{"compound": "AlB2", "space_group": "P6/mmm", "method": "r2SCAN+D3(BJ)", "remark": "doubtful: it includes the strain energy of another functional's geometry", "formation energy per atom [eV per atom]": -0.06, "experiment": "formation enthalpy = -67 kJ/mol (hexagonal)"}
{"compound": "rhombohedral Hf2Te3", "space_group": "R-3", "method": "MS-PBEl", "remark": "doubtful: it includes the strain energy of another functional's geometry", "formation energy per atom [eV per atom]": -0.77}
{"compound": "Sc4Hf4Co3IrCu4", "space_group": "P-43m", "method": "r²SCAN", "remark": "doubtful: it includes the strain energy of another functional's geometry", "formation energy per atom [eV per atom]": -0.35}
{"compound": "triclinic ordered Sr0.5Ca0.5AsP2", "space_group": "P1", "method": "HSE06", "formation energy per atom [eV per atom]": -0.66}
{"compound": "orthorhombic TaIr2", "space_group": "Cmmm", "method": "PBEsol", "formation energy per atom [eV per atom]": -0.66}
{"compound": "monoclinic Hg3BiI3", "space_group": "Pm", "method": "vdW-DF3-opt1", "remark": "doubtful: it includes the strain energy of another functional's geometry", "formation energy per atom [eV per atom]": -0.33}
{"compound": "orthorhombic Y3Sc2InN6", "space_group": "Cmmm", "method": "vdW-DF-cx", "remark": "doubtful: it includes the strain energy of another functional's geometry", "formation energy per atom [eV per atom]": -1.61}
{"compound": "rhombohedral Ca4Ag2ZnGa", "space_group": "R-3m", "method": "WC", "remark": "doubtful: it includes the strain energy of another functional's geometry", "formation energy per atom [eV per atom]": -0.33}
{"compound": "tetragonal Co3Cu", "space_group": "P4/mmm", "method": "r²SCAN", "remark": "doubtful: it includes the strain energy of another functional's geometry", "formation energy per atom [eV per atom]": 0.07}
{"compound": "V5CrPd2", "space_group": "P-4m2", "method": "r²SCAN", "remark": "doubtful", "formation energy per atom [eV per atom]": -0.11}
{"compound": "LiCl", "space_group": "P63/mmc", "method": "SCAN", "remark": "doubtful: it includes the strain energy of another functional's geometry", "formation energy per atom [eV per atom]": -2.09, "experiment": "LiCl (Fm-3m): formation enthalpy = -408.6 kJ/mol (298 K)"}
{"compound": "orthorhombic ordered ZnP0.5Sb1.5", "space_group": "Cmc2_1", "method": "SG4", "remark": "doubtful: it includes the strain energy of another functional's geometry", "formation energy per atom [eV per atom]": 0.16}